Calculated properties

densified amorphous SiO2 network, one CO molecule, at one cell's bottleneck, in a ring of 7 Si and 7 O atoms, centred 2.03 Å from the nearest atom of the undisturbed glass, closest contact C to O 2.41 Å / r2SCAN+rVV10 (remark: the glass is a bond-switching model) / length of the hop over the barrier: 4.0 Å / largest net move of an atom of the glass in the hop over the barrier: 0.7 Å / barrier of that single hop from its shallower side (at coarser settings): 0.07 eV / barrier of that single hop from its deeper side (at coarser settings): 1.73 eV
hydrogenated amorphous silicon carbon nitride (SiCN:H) with 39 at.% H (model composition Si36N22C28H54), one CO2 molecule, at one cell's bottleneck, in a ring of 12 Si, 5 C and 7 N atoms, centred 1.79 Å from the nearest atom of the undisturbed glass, closest contact O to H 1.99 Å / r2SCAN+rVV10 (remark: the glass is a bond-switching model; for the intact gas, which may also react with the glass) / length of the hop over the barrier: 4.4 Å / largest net move of an atom of the glass in the hop over the barrier: 0.8 Å / barrier of that single hop from its shallower side (at coarser settings): 0.18 eV / barrier of that single hop from its deeper side (at coarser settings): 1.46 eV
a-SiO2 with OH:Si = 1:6 (Si36O75H6 cell), one N2 molecule, at one cell's bottleneck, in a ring of 7 Si and 7 O atoms, centred 2.06 Å from the nearest atom of the undisturbed glass, closest contact N to H 2.26 Å / r2SCAN+rVV10 (remark: the glass is a bond-switching model) / length of the hop over the barrier: 6.3 Å / largest net move of an atom of the glass in the hop over the barrier: 0.4 Å / barrier of that single hop from its shallower side (at coarser settings): 1.24 eV / barrier of that single hop from its deeper side (at coarser settings): 1.74 eV
non-crystalline Ta2O5, one H2 molecule, at one cell's bottleneck, in a ring of 6 Ta and 6 O atoms, centred 1.74 Å from the nearest atom of the undisturbed glass, closest contact H to O 2.11 Å / r2SCAN+rVV10 (remark: a learned potential made the glass; bonds of the glass change) / length of the hop over the barrier: 7.5 Å / largest net move of an atom of the glass in the hop over the barrier: 0.2 Å / barrier of that single hop from its shallower side (at coarser settings): 1.07 eV / barrier of that single hop from its deeper side (at coarser settings): 1.38 eV